Simulation summary

| Compound | Space group | System | Functional | Remark | Result |
|---|---|---|---|---|---|
| elementary step *SiBr2 → *SiBr + *Br on tetragonal-phase MoSi2(110) with mixed Mo/Si termination | - | - | optB88-vdW//rev-vdW-DF2 | not checked against measurements | energy of reaction with all species adsorbed separately -0.09 eV |
| the gas-phase protolysis NiCl2 + (CH3)3CNH2 → Ni((CH3)3CNH)Cl + HCl | - | - | ωB97M-V//ωB97X-D3(BJ) | this method missed its lab check on transition metals' reaction enthalpies | ΔHr(T = 298 K) 61.3 kJ/mol; reaction Gibbs free energy (T = 100 °C, p = 1 bar) 63.1 kJ/mol; reaction Gibbs free energy (T = 200 °C, p = 1 bar) 63.8 kJ/mol; reaction Gibbs free energy (T = 300 °C, p = 1 bar) 64.5 kJ/mol; reaction Gibbs free energy (T = 400 °C, p = 1 bar) 65.1 kJ/mol |
| orthorhombic C1 Mo2 | Pbcn | Li hopping between interstitial positions, lattice constants a < c < b | optB86b-vdW on r2SCAN geometries | not checked against measurements | Em (3D) 1.50 eV; solution energy at the highest saddle point, relative to bulk Li 4.38 eV |
| a single F adatom on Mo(100) | - | - | r2SCAN+rVV10 | this method missed its lab check on barriers; the slab's magnetism may be an artefact | activation energy for adatom hopping along the easiest direction 0.173 eV |